Calculated properties

## TaMoIr3Co3 (Pm, #6)
optB88-vdW results
total magnetic moment per atom: 0.08 μB per atom

## HgZn3Se4 (P3m1, #156)
r2SCAN results
directionally averaged hole effective mass (harmonic mean): 0.276 m0

## ZrTa2 (Fmmm, #69)
PET-OMAD-S (machine-learned potential) results
formation energy from the elements: 0.08 eV atom⁻¹

## LaYNb2O8 (C2, #5)
PBEsol results
formation energy from the elements: -3.24 eV atom⁻¹

## Ag3Cu3Sn2 (Pm, #6), uniaxial strain ε = -1% along [001]
PBEsol results
cell volume per atom: 16.0 Å³ per atom

## LiLaTiNbO6 (F-43m)
r2SCAN results
DOS near EF (about ±0.2 eV): 0.206 states/eV per atom

## Sc7InN8 (P2/m), +3% biaxial strain in the (001) plane
r2SCANh results
calculated minimum direct band gap: 1.303 eV

## NbV (Pm-3m, #221)
PBE results
remark: without LO-TO splitting
top zone-centre optical mode: 233 cm^-1

## CaCdSn2 (Amm2, #38)
PBE results
cell volume per atom: 29.3 Å³ per atom

## WHfTe4 (P-6m2, #187), keeping the WReTe4 lattice
LDA results
DOS near EF (about ±0.2 eV): 0.327 states/eV per atom

## ZrVS4 (P-3m1), -0.5% biaxial strain in the (0001) plane
PBE+D3(BJ) results
total magnetic moment per atom: 0.17 μB per atom

## SnPbSi2Ge4 (Fmm2)
LDA results
DOS near EF (about ±0.2 eV): 0.025 states/eV per atom

## AlB2-type YB2
rSCAN results
DOS near EF (about ±0.2 eV): 0.287 states/eV per atom
average electron speed at the Fermi level: 6.484 10⁵ m/s

## Mn2PtPd3Ni6 (Pmm2)
MACE-MPA-0 (machine-learned potential) results
formation energy from the elements: -0.09 eV atom⁻¹

## wurtzite CdSe (P63mc, #186), (0001)-plane biaxial strain: +1.6%
HSE06@PBE results
calculated energy band gap: 1.39 eV
experimental value: unstrained CdSe (P63mc): band gap 1.7 eV (bulk)

## TlAlH4 (I4/mcm, #140)
r2SCAN results
remark: doubtful: the gap is so narrow that the bands may be inverted
directionally averaged hole effective mass (harmonic mean): 0.389 m0

## Ge2SbAuTe5 (P3m1, #156), (0001)-plane biaxial strain: -1%
LDA results
DOS near EF (about ±0.2 eV): 0.611 states/eV per atom

## K2HF (P4/mmm, #123), (110)-plane biaxial strain: +3%
HSE06 results
calculated minimum direct band gap: 5.243 eV

## Au2SiP2 (Cmcm, #63), at 3 GPa
r2SCAN results
d_max from P to its first coordination shell: 2.305 Å
ΔV/V0: -3.036 %

## SnReS2Se2 (P3m1, #156)
PBE+D3(BJ) results
cell volume per atom: 20.9 Å³ per atom

## La2TiRuO6 (P4/mmm)
LDA results
density: 7.392 g/cm3
avg. NN distance rNN: 2.076 Å
unit-cell edge length a: 3.916 Å
lattice parameter c: 7.659 Å
average nearest-neighbor distance at the 6-coordinate Ru site: 1.957 Å

## In5AlN6 (R3)
r2SCAN results
cell volume per atom: 14.6 Å³ per atom

## PbSnSTe (R3m, #160)
PET-OMAD-S (machine-learned potential) results
cell volume per atom: 28.3 Å³ per atom

## HfZrTaN3 (P3m1, #156)
PBE results
DOS near EF (about ±0.4 eV): 0.366 states/eV per atom